Computed values

intermetallic HfW7(0 0 1) surface (space group C2/m)
functional: r2SCAN
γ_surf: 3.43 J/m2